DFT results

an extra Li atom in amorphous Ir45Ta55, relaxed from the largest voids, mean over sites
functional: DFT (r2SCAN)
remark: not checked against measurements; a learned potential made the glass; some hops end in hardly any well
solution energy at the easiest hop's saddle (against bulk Li): 1.72 eV

amorphous InGaZnO_x (In/Ga/Zn molar ratio 1/1/4), In atom (with a share of the trapped electrons; neighbours O at 2.12, 2.19 and 2.23 Å; nearest metal Zn at 2.57 Å; 3.89 Å from the defect) at an O vacancy holding one H (charge -1; as H on metal; the missing O was bonded to 1 In and 3 Zn; nearest metals Zn at 1.7 Å, Zn at 1.9 Å, Zn at 2.0 Å, In at 2.4 Å and Zn at 3.6 Å)
functional: DFT (r2SCAN)
remark: such values missed their lab check, which had only other elements; a learned potential made the glass; it may ionize in a larger cell; metals trap two of the electrons, and in HSE06 such forms are almost never as stable as charge +1; includes a lasting rearrangement of the glass; the sign means little, as η is near 1
quadrupole coupling C_Q of ¹¹⁵In: 222 MHz
field-gradient asymmetry η: 0.97

gas-phase reaction Rh(Me-amd)(CO) + SiH2Cl2 → Rh(Me-amd)(SiH2Cl)Cl(CO), Me-amd: N,N'-dimethylacetamidinate
functional: ωB97X-D3(BJ)
Hirshfeld charge on the Rh in the first reactant: 0.21 e
Si-Cl distance (reacting bond in the second reactant): 2.04 Å
Si-Cl Mayer bond order (reacting bond in the second reactant): 1.18
Hirshfeld charge on the Si in the second reactant: 0.35 e

an extra C atom in amorphous Ta50N32O18, in one cell, at the most stable site, with nearby atoms Ta 2.18, Ta 2.19, Ta 2.21, Ta 2.27, Ta 2.27, Ta 2.35 Å away, without zero-point energy
functional: PBEsol on rescaled r2SCAN geometries
remark: not checked against measurements; a cell of the glass isn't fully settled; a most stable site has a host atom moved to another place, and a lower one may have been missed; a learned potential made the glass
solution energy at the most stable site (per atom, from diamond): -1.15 eV

cobalt (Fm-3m), [010] step on the (100) surface, unreconstructed monolayer-high step modeled by a (501) vicinal slab with 8.7 Å terraces, at the Co site having 11 neighbors within a radius of 2.94 Å
functional: DFT-PBEsol
outward displacement from the bulk site (normal to the vicinal surface): 0.03 Å
mean change in its bond lengths from the bulk: -0.7 %
centre of its occupied d states (relative to the Fermi level): -2.33 eV
atomic magnetic moment: 1.65 μB

amorphous ternary oxide containing indium and gallium in a mole ratio of 3 to 1, O atom (neighbours Ga at 1.81 Å (which has 4 O), Ga at 1.87 Å (5 O), In at 2.20 Å (6 O)), defect-free, melt-quenched sample 5, broadened by 1 eV, energy scale aligned to the experimental peak of ZnO
functional: r2SCAN with half a core hole
remark: such values missed their lab check; a learned potential made the glass
onset of the O K-edge absorption (where the cross-section reaches 0.25 Mb): 532.17 eV
centroid of the O K-edge absorption (over 528 to 548 eV): 539.26 eV
peak energy of the O K-edge absorption (1st of 3 peaks): 534.5 eV
peak energy of the O K-edge absorption (2nd of 3 peaks): 537.4 eV
peak energy of the O K-edge absorption (3rd of 3 peaks): 541.1 eV

boron phosphide layer on MoSSe (S bottom, Mo middle, Se top) in AbA Ba stacking, stacking sequence read from the bottom up, capital letters denote anions, lattice-matched by strain
functional: optB86b-vdW
remark: not checked against measurements
electrostatic potential step (vacuum above minus below): 854.3 mV
interlayer shear mode of rigid layers: 13.0 cm-1
interlayer breathing mode of rigid layers: 53.3 cm-1

α-Ga2O3 (R-3c) doped with Ta on 3.12% of the Ga sites (1.3×10²¹ cm⁻³), periodic array of neutral dopants, undoped r2SCAN lattice, site symmetry 1, no SOC
functional: TASK on r2SCAN geometries
remark: not checked against measurements; another form is close in energy, and other methods may prefer it; the mass is rough, as the band is strongly mixed; dopant states pin the Fermi level, so the carrier count is an estimate
band velocity relative to the undoped band's (corrected for the array's band folding, conduction band, at the level that 0.5 electrons per dopant would reach): 0.90

Au (Fm-3m), Rh on Au's site
functional: DFT (r2SCAN)
remark: not checked against measurements
solution energy (against bulk Rh): 0.36 eV

gallium nitride, (Li(Ga)–Vac(N)) defect complex, charge 0, spin 1/2, about Cs symmetry, nucleus: Ga with 4 N at 1.94 to 1.97 Å, 3.08 Å from the atom with the most spin, mean of 2 alike
functional: PBEsol on HSE06 geometries
remark: this charge is never the stable one; rough, as it's sensitive to the k-mesh; the isotropic part lacks core polarization
isotropic ⁶⁹Ga hyperfine coupling a: 36.4 MHz
axial ⁶⁹Ga hyperfine coupling b (A∥ = a + 2b): 1.61 MHz

gas-phase dissociative ionization e⁻ + Ga(NH2)(NHtBu)2 → Ga(NHtBu)2 + NH2⁺ + 2 e⁻
functional: r2SCAN-D4//ωB97X-D3(BJ)
remark: not checked against measurements
thermochemical threshold energy at 0 K: 14.58 eV

amorphous InGaZnO_x (In/Ga/Zn molar ratio 2/1/1), In atom (bonded to 6 O; 3.80 Å from the defect) at an O vacancy with one H 2.3 Å away (charge -1; as H on metal; the missing O was bonded to 1 In and 2 Ga; the metals nearest to the vacant site are Ga at 1.7 Å, In at 1.7 Å, Ga at 2.2 Å, Zn at 3.2 Å and In at 3.2 Å)
functional: DFT (r2SCAN)
remark: not checked against measurements; a learned potential made the glass; it may ionize in a larger cell; metals trap two of the electrons, and in HSE06 such forms are almost never as stable as charge +1; without the cell's charged background, about 0.2 eV higher per unit of positive charge; with the core hole its sign may differ
initial-state In 1s binding-energy shift (relative to its element's mean in the defect-free film): -0.04 eV
initial-state In 1s binding-energy shift (relative to the same atom without the defect): 0.07 eV

Ru substituting for Ni at the coincidence interface of NiAl(110) with N-terminated wurtzite AlN(000-1), substituting on the most compressed Ni site, one solute atom per 0.93 nm², matched at 8:11 surface cells, rotated by 12.4°, AlN strained by 3.7% and -2.7%
functional: DFT (r2SCAN)
remark: not checked against measurements; an idealized interface, with no sites tried inside the AlN
segregation energy from a substitutional site in bulk NiAl (negative if bound): 0.85 eV

ZrCl4 on clean NiO(100), molecular adsorption, coverage 0.73 nm⁻²
functional: r2SCAN+rVV10
remark: not checked against measurements; no Hubbard U
adsorption energy (negative if bound): -2.94 eV

bare W(110), band of the W-O stretch of O bonded to Mo and W (mixed with the Mo-O stretch of O bonded to Mo and W; one mode per cell) at the reacting site after the step MoO2Cl2 → MoO2Cl* + Cl*, 1.1 nm² cell
functional: r2SCAN+rVV10
remark: the product may have lower forms
mean length of the stretching bonds: 1.935 Å
Cartesian force constant between the bond's two atoms (along the bond): 10.9 eV/Å²
share of the named motion in the band: 56 %

monoclinic HfO2 (P21/c), F on O's site next to Zr on Hf's site, charge 0, spin 1/2, on the O site with 3 Hf at a mean 2.08 Å, about C1 symmetry, nucleus: Hf with 7 O at 2.03 to 2.25 Å, 3.37 Å from the atom with the most spin
functional: r2SCAN on HSE06 geometries
remark: hardly checked against measurements for such a metal; the isotropic part lacks core polarization
isotropic ¹⁷⁷Hf hyperfine coupling a: -7.88 MHz
axial ¹⁷⁷Hf hyperfine coupling b (A∥ = a + 2b): 0.64 MHz

a-InGaZnO4 (cooling rate 3 K/ps), O atom (bonded to 4 In; 3.68 Å from the defect) at an O vacancy holding one H (charge -1; as H on metal; the missing O was bonded to 2 In and 2 Zn; nearest metals In at 1.7 Å, Zn at 1.9 Å, In at 2.1 Å, Zn at 2.4 Å and Ga at 3.4 Å)
functional: HSE06 on r2SCAN geometries
remark: such values missed their lab check; a learned potential made the glass; it may ionize in a larger cell; metals trap two of the electrons, and in HSE06 such forms are almost never as stable as charge +1; the sign means little, as η is near 1
quadrupole coupling C_Q of ¹⁷O: 1.61 MHz

O-covered Pd(111) at a coverage of 1.3 O atoms/nm², starting from the clean surface, removal of one surface atom as PdO(g), 0.79 nm^2 surface supercell
functional: RPBE//r2SCAN+rVV10
remark: not checked against measurements; an upper bound; its electronic state is in doubt; r2SCAN+rVV10's magnetism here may be an artefact
removal energy (at the easiest site found, with any ligands taken from the surface): 4.63 eV

Al4AsSb3 (P-43m), point defect P(i), ordered alloy, under the most favorable growth conditions for the defect, Δμ_P = -0.98 eV relative to the elemental phase
functional: r2SCAN+rVV10 with HSE06 band edges
remark: a lower state may be missing; not checked against measurements
formation energy with Fermi level at valence band top (charge +2): 2.46 eV
formation energy with Fermi level at valence band top (charge +1): 2.61 eV
formation energy with Fermi level at valence band top (charge 0): 3.26 eV
formation energy with Fermi level at valence band top (charge -1): 3.84 eV
formation energy with Fermi level in mid gap: 3.13 eV

excess Ir atom in non-crystalline Na2Si2O5, net charge 0, mean of the cells
functional: DFT (r2SCAN)
remark: not checked against measurements; a learned potential made the glass
barrier to migrate 10 Å from its lowest site: 2.64 eV

HF-assisted hydrolysis of the Si–N bond in the silicon nitride cluster model Si(NH2)2(OH)-NHSiH3 in aqueous solution, 3 added explicit waters, c(etchant) = 1 mol/L, along the associative path
functional: ωB97M-V/SMD//B3LYP-D4
remark: this method missed its lab check; the change with temperature is unreliable; probably overstates the barrier, as another protonated group would leave first; ωB97M-V's Si-N barriers are far below those from measured etch rates
Gibbs energy barrier at 80 °C (largest rise from the reactants or any minimum reached first, even off the path): 77.5 kJ/mol
log10 of the Eyring rate per bond in s⁻¹ (80 °C, 1 mol/L of etchant): 1.4

AlN(10-10) surface with one OH on every surface Al atom and one H on every surface N atom, etch step *Al + *NH2 + HCl(g) → *Al-Cl + NH3(g) (HCl turning NH2 into NH3; once the site has reacted with 1 HCl), supercell cross-section 0.93 nm²
functional: r2SCAN+rVV10
remark: the path doesn't form the gaseous product; the surface is metastable, as it has a lower form
computed gap of the thin slab with its surface states (at the transition state): 4.61 eV

a Si vacancy near the interface of SiO2 on Si0.5Ge0.5(001) strained to Si, 4.9 Å into the Si0.5Ge0.5 from interface 1, at a site bonded to 2 Ge + 2 Si, Fermi level at the VBM of Si0.5Ge0.5, against Si
functional: hybrid DFT (HSE06)
remark: one site in one model; a nearby site is lower; a lower state of another sort isn't counted; a broken-symmetry spin state; not checked against measurements
formation energy (charge 0): 3.37 eV

gas-phase dissociative electron attachment e⁻ + TeMe(OSiMe3) → Te(OSiMe3) + CH3⁻
functional: PBE0-D3(BJ)//ωB97X-D3(BJ)
remark: not checked against measurements
thermochemical threshold energy at 0 K: 2.29 eV